Calculated properties

Q: What does PBE give for PtAgCuAl [#47] (under uniaxial strain of +3.6% in the [001] direction, other dimensions fixed)?
A: The calculated band gap is 0.00 eV.

Q: What does PBE give for MgAgP [#189]?
A: The energy of formation is -0.30 eV/atom.

Task: estimate the PBE+D3(BJ) result for corderoite (Hg3S2Cl2) [#199] (P = 1 GPa).
Answer: lowest optical phonon at the zone centre (negative if imaginary) 33.92 cm⁻¹

Q: What does PBE+U give for Ca2Mg2Fe6O13 [#6]?
A: The net moment is 0.43 μB/atom.